When monoclinic In₂Al₂Te₃S₃ [Cm] is calculated with BEEF-vdW (remark: doubtful: the cell and its end members may not have kept one structure), the mixing energy relative to InAlS₃ and InAlTe₃ in the C2/m structure is 35.28 meV/atom.